DFT results

Mg-doped polar orthorhombic Hf$_{0.5}$Zr$_{0.5}$O$_2$ (Pca2₁) with Mg on 6.25% of cation sites and charge-compensating vacancies on 3.12% of O sites, stress-free, one quasi-random Hf15Zr15Mg2O62 cell, uniform polarization reversal through the tetragonal structure
functional: DFT-r2SCAN
remark: the same calculation in r2SCAN+rVV10 missed its lab check; the tetragonal structure is distorted; real films switch at far lower fields
intrinsic coercive field from max. dE/dP along the path, forward switching: 10.5 MV/cm
backward-switching intrinsic E$_c$, from the steepest gradient of the energy–polarization path: 8.8 MV/cm